Computed values

CaZrBi₂ (space group R3̄m), -1.2% uniaxial strain along [1-100] by DFT (r2SCAN) => atomic volume 29.9 A^3/atom
RbPCl6 (space group C2/m) by vdW-DF2 (remark: doubtful: it relaxed to a cell whose proportions differ from the given one's by over 8%) => directionally averaged hole effective mass (harmonic mean) 1.323 m₀